With r2SCAN+rVV10, we obtain for C6H14N8O10S [C2/c] a distance to the next valence band of 0.00 eV. With r2SCAN+rVV10, we obtain for C20H16Cl6N4O4 [P-1] a distance to the next valence band of 0.67 eV.